First-principles data

a-GaZnO (Ga:Zn = 1:1), Ga atom (bonded to 4 O; 3.60 Å from the defect) at an O vacancy holding one H (charge +1; as H on metal; the missing O was bonded to 2 Ga and 1 Zn; nearest metals Ga at 1.8 Å, Zn at 2.0 Å, Ga at 3.1 Å, Ga at 3.5 Å and Zn at 3.6 Å) | HSE06 on r2SCAN geometries (remark: such values missed their lab check; a learned potential made the glass) | ⁷¹Ga C_Q: 27.2 MHz
amorphous InGaZnO_x (In/Ga/Zn molar ratio 1/2/1), Ga atom (bonded to 4 O at 1.83 to 1.88 Å), defect-free, quenched sample 5 | r²SCAN (remark: such values missed their lab check; a learned potential made the glass) | ⁷¹Ga C_Q: 17.4 MHz | EFG tensor asymmetry: 0.66
amorphous Ga2O3, Ga atom (bonded to 5 O; to 4 O without the defect; 2.31 Å from the defect) at interstitial H (charge +1; as a hydroxyl; nearest metals Ga at 2.3 Å, Ga at 2.6 Å, Ga at 2.7 Å, Ga at 2.7 Å and Ga at 2.9 Å) | r²SCAN (remark: such values missed their lab check; a learned potential made the glass; the sign means little, as η is near 1) | ⁷¹Ga C_Q: 17.1 MHz | EFG tensor asymmetry: 0.92
amorphous InGaZnO_x (In/Ga/Zn molar ratio 5/1/3), Ga atom (bonded to 4 O at 1.79 to 1.87 Å), defect-free, quenched sample 5 | HSE06 on r2SCAN geometries (remark: such values missed their lab check; a learned potential made the glass) | ⁷¹Ga C_Q: 8.2 MHz
a-InGaO (In:Ga = 2:1), Ga atom (bonded to 5 O; 3.99 Å from the defect) at interstitial H (charge +1; as a hydroxyl; nearest metals In at 2.6 Å, In at 2.6 Å, In at 2.8 Å, Ga at 2.8 Å and Ga at 3.0 Å) | HSE06 on r2SCAN geometries (remark: such values missed their lab check; a learned potential made the glass; the sign means little, as η is near 1) | ⁷¹Ga C_Q: 12.1 MHz
a-InGaO (In:Ga = 1:2), Ga atom (bonded to 4 O at 1.79 to 1.89 Å), defect-free, quenched sample 3 | HSE06 on r2SCAN geometries (remark: such values missed their lab check; a learned potential made the glass) | ⁷¹Ga C_Q: -17.3 MHz
a-GaZnO (Ga:Zn = 5:1), Ga atom (bonded to 4 O at 1.84 to 1.87 Å), defect-free, quenched sample 4 | HSE06 on r2SCAN geometries (remark: such values missed their lab check; a learned potential made the glass) | ⁷¹Ga C_Q: 15.1 MHz
amorphous Ga-Zn oxide (Ga:Zn = 1:2), Ga atom (bonded to 5 O at 1.88 to 2.01 Å), defect-free, quenched sample 3 | r²SCAN (remark: such values missed their lab check; a learned potential made the glass) | ⁷¹Ga C_Q: 5.4 MHz | EFG tensor asymmetry: 0.62
amorphous InGaZnO_x (In/Ga/Zn molar ratio 1/4/1), Ga atom (bonded to 4 O; 2.40 Å from the defect) at interstitial H (charge -1; as a hydroxyl; nearest metals Zn at 2.4 Å, Ga at 2.4 Å, Ga at 2.4 Å, Ga at 2.5 Å and Ga at 2.7 Å) | r²SCAN (remark: such values missed their lab check; a learned potential made the glass; metals trap two of the electrons, and in HSE06 such forms are almost never as stable as charge +1; includes a lasting rearrangement of the glass) | ⁷¹Ga C_Q: -25.1 MHz | EFG tensor asymmetry: 0.82
a-InGaO (In:Ga = 1:5), Ga atom (bonded to 5 O; 3.39 Å from the defect) at an O vacancy holding one H (charge -1; as H on metal; the missing O was bonded to 3 Ga; nearest metals Ga at 1.8 Å, Ga at 1.8 Å, Ga at 2.6 Å, Ga at 3.4 Å and Ga at 3.5 Å) | r²SCAN (remark: such values missed their lab check; a learned potential made the glass; metals trap two of the electrons, and in HSE06 such forms are almost never as stable as charge +1; includes a lasting rearrangement of the glass) | ⁷¹Ga C_Q: 27.9 MHz | EFG tensor asymmetry: 0.32
InGaZnO4 in a low-density amorphous state at 5.24 g/cm³, Ga atom (bonded to 5 O; to 4 O without the defect; 3.21 Å from the defect) at an O vacancy (charge +2; the missing O was bonded to 1 In and 2 Ga; nearest metals Ga at 2.0 Å, In at 2.6 Å, Zn at 2.8 Å, Ga at 2.8 Å and Ga at 3.2 Å) | HSE06 on r2SCAN geometries (remark: such values missed their lab check; a learned potential made the glass; includes a lasting rearrangement of the glass) | ⁷¹Ga C_Q: -14.3 MHz
amorphous InGaZnO_x (In/Ga/Zn molar ratio 1/1/2), Ga atom (bonded to 4 O; 3.99 Å from the defect) at an O vacancy holding one H (charge +1; as H on metal; the missing O was bonded to 1 Ga and 3 Zn; nearest metals Zn at 1.8 Å, Zn at 1.8 Å, Zn at 2.2 Å, Ga at 2.7 Å and Zn at 3.3 Å) | LAK on r2SCAN geometries (remark: such values missed their lab check; a learned potential made the glass; the sign means little, as η is near 1) | ⁷¹Ga C_Q: -12.3 MHz
amorphous InGaZnO_x (In/Ga/Zn molar ratio 3/1/1), Ga atom (bonded to 4 O; 3.72 Å from the defect) at interstitial H (charge -1; as a hydroxyl; nearest metals Ga at 2.4 Å, In at 2.5 Å, In at 2.6 Å, Ga at 2.9 Å and In at 3.1 Å) | r²SCAN (remark: such values missed their lab check; a learned potential made the glass; it may ionize in a larger cell; metals trap two of the electrons, and in HSE06 such forms are almost never as stable as charge +1; includes a lasting rearrangement of the glass) | ⁷¹Ga C_Q: -21.5 MHz | EFG tensor asymmetry: 0.50
amorphous InGaZnO_x (In/Ga/Zn molar ratio 1/3/2), Ga atom (neighbours O at 1.80, 1.81, 1.85 and 1.91 Å; nearest metal Ga at 2.85 Å; 2.44 Å from the defect) at interstitial H (charge +1; as a hydroxyl; nearest metals Ga at 2.4 Å, Ga at 2.5 Å, Ga at 2.5 Å, Zn at 2.6 Å and In at 3.1 Å) | HSE06 on r2SCAN geometries (remark: such values missed their lab check; a learned potential made the glass) | ⁷¹Ga C_Q: -23.7 MHz | EFG tensor asymmetry: 0.78
a-GaZnO (Ga:Zn = 2:1), Ga atom (bonded to 4 O; 3.89 Å from the defect) at interstitial H (charge -1; as H on metal; nearest metals Ga at 1.6 Å, Zn at 2.1 Å, Ga at 2.3 Å, Ga at 2.9 Å and Ga at 3.1 Å) | r²SCAN (remark: such values missed their lab check; a learned potential made the glass; usually not the lowest form at this charge; includes a lasting rearrangement of the glass) | ⁷¹Ga C_Q: 9.4 MHz | EFG tensor asymmetry: 0.88
a-InGaO (In:Ga = 1:1), Ga atom (bonded to 4 O; 3.79 Å from the defect) at interstitial H (charge +1; as a hydroxyl; nearest metals In at 2.5 Å, In at 2.6 Å, In at 2.7 Å, Ga at 2.8 Å and Ga at 2.8 Å) | LAK on r2SCAN geometries (remark: such values missed their lab check; a learned potential made the glass; includes a lasting rearrangement of the glass) | ⁷¹Ga C_Q: -17.6 MHz
amorphous InGaZnO_x (In/Ga/Zn molar ratio 3/2/1), Ga atom (bonded to 4 O; 3.06 Å from the defect) at interstitial H (charge -1; as H on metal; nearest metals Zn at 1.6 Å, In at 1.9 Å, In at 2.8 Å, Ga at 3.1 Å and In at 3.4 Å) | HSE06 on r2SCAN geometries (remark: such values missed their lab check; a learned potential made the glass; usually not the lowest form at this charge; includes a lasting rearrangement of the glass) | ⁷¹Ga C_Q: -13.7 MHz
a-GaZnO (Ga:Zn = 1:5), Ga atom (bonded to 4 O; 3.69 Å from the defect) at an O vacancy (charge 0; the missing O was bonded to 1 Ga and 3 Zn; nearest metals Ga at 1.6 Å, Zn at 1.7 Å, Zn at 2.6 Å, Zn at 2.8 Å and Ga at 3.2 Å) | r²SCAN (remark: such values missed their lab check; a learned potential made the glass) | ⁷¹Ga C_Q: -12.6 MHz | EFG tensor asymmetry: 0.49
amorphous InGaZnO_x (In/Ga/Zn molar ratio 1/3/6), Ga atom (bonded to 4 O at 1.81 to 1.94 Å), defect-free, quenched sample 6 | r²SCAN (remark: such values missed their lab check; a learned potential made the glass) | ⁷¹Ga C_Q: 18.6 MHz | EFG tensor asymmetry: 0.50
amorphous InGaZnO_x (In/Ga/Zn molar ratio 2/3/1), Ga atom (bonded to 4 O; 3.43 Å from the defect) at an O vacancy holding one H (charge +1; as H on metal; the missing O was bonded to 2 In and 2 Ga; nearest metals Ga at 1.9 Å, Ga at 2.4 Å, In at 2.4 Å, In at 2.8 Å and In at 3.4 Å) | r²SCAN (remark: such values missed their lab check; a learned potential made the glass) | ⁷¹Ga C_Q: 11.6 MHz | EFG tensor asymmetry: 0.85
amorphous InGaZnO_x (In/Ga/Zn molar ratio 1/1/4), Ga atom (bonded to 4 O at 1.83 to 1.88 Å) (the lower in coupling of 2 such), defect-free, quenched sample 5 | HSE06 on r2SCAN geometries (remark: such values missed their lab check; a learned potential made the glass) | ⁷¹Ga C_Q: 12.9 MHz
amorphous InGaZnO_x (In/Ga/Zn molar ratio 3/1/2), Ga atom (bonded to 4 O; 2.90 Å from the defect) at an O vacancy holding two H (charge 0; as two H on metals; the missing O was bonded to 1 In and 2 Zn; nearest metals Zn at 2.0 Å, In at 2.0 Å, Zn at 2.3 Å, In at 3.2 Å and Ga at 3.5 Å) | LAK on r2SCAN geometries (remark: such values missed their lab check; a learned potential made the glass) | ⁷¹Ga C_Q: 12.1 MHz
amorphous InGaZnO_x (In/Ga/Zn molar ratio 10/1/1), Ga atom (bonded to 4 O at 1.82 to 1.90 Å), defect-free, quenched sample 5 | r²SCAN (remark: such values missed their lab check; a learned potential made the glass) | ⁷¹Ga C_Q: 19.1 MHz | EFG tensor asymmetry: 0.30